Calculated properties

Hg3SeTe2 [I-4m2] / DFT (r2SCAN) / unit-cell parameter a: 4.566 Å / unit-cell edge length c: 19.25 Å / crystallographic density Dx: 7.742 g/cm^3 / mean NN distance: 2.772 Å / Hg–neighbour distance averaged over the 4 closest atoms: 2.792 Å